Computed values

crystal & space group & system & theory & remark & result \\
\hline
Au$_{7}$Bi & Fm-3m & point defect $\mathrm{V_{Au}}^{0}$ (next to 10 Au and 2 Bi), 32-atom cell, Au-rich & DFT-HSE06 & doubtful: it includes the strain energy of another functional's geometry & E$_{f}$ 0.2 eV \\
γ-MoC & - & point defect $\mathrm{Bi_{Mo}}$, 1 in 18 & vdW-DF3-opt1 & - & density of states N(E) averaged over approximately E$_{F}$ ± 0.4 eV 0.282 states/eV per atom \\
TaNb$_{2}$WS$_{8}$ & Pmm2 & point defect $\mathrm{Br_{S}}$ (next to 1 Nb and 2 Ta), 1 in 16 & DFT-PBEsol & doubtful: it includes the strain energy of another functional's geometry & ΔE$_{sub}$ -0.4 eV \\
ordered CaNbSn$_{0.5}$Ge$_{0.5}$ & Cmcm & - & vdW-DF2 & doubtful: it includes the strain energy of another functional's geometry & formation energy -0.3 eV/atom \\
Ru$_{2}$PtAg(11-20) & R3m & 4.1 Å film & DFT-r2SCAN & - & work function 4.6 eV \\
Mg$_{2}$Cu$_{3}$P & P6$_{3}$/mmc & point defect $\mathrm{Au_{Mg}}$, 1 in 12 & r2SCAN-L & - & density of states N(E) averaged over approximately E$_{F}$ ± 0.4 eV 0.215 states/eV per atom \\
La4AgPdNi6As8 & I-42m & - & DFT-PBEsol & - & mixing enthalpy with respect to P-4m2 La$_{2}$PdNi$_{3}$As$_{4}$ and P-4m2 La$_{2}$AgNi$_{3}$As$_{4}$ 0.340 meV per atom \\
Rh$_{4}$Co$_{5}$ & I4/mmm & - & MS1 & doubtful: it includes the strain energy of another functional's geometry & formation energy 0.0 eV/atom \\
In5AlAs6 & Pm & neutral In vacancy (site 4 of 5), 24-atom cell, from the pure elements & PET-OMAD-S+D3(BJ) (machine-learned potential) & - & E$_{f}$ 3.2 eV \\
Pt$_{2}$Ag$_{7}$ & P-62m & - & DFT-r2SCAN & - & volume 17 Å3/atom \\
MgPd2Sb & Fm-3m & (110) surface, 11.4 Å film & DFT (LDA) & - & density of states N(E) averaged over approximately E$_{F}$ ± 0.2 eV 0.370 states/eV per atom \\
LuBiO$_{4}$(001) & P2/c & 10.8 Å film & DFT-PBEsol & - & mean nearest-neighbour distance 2.072 angstrom; slab thickness d between the centres of the outermost atoms 10.43 angstrom; minimum atomic pair distance r$_{min}$ 2.003 angstrom \\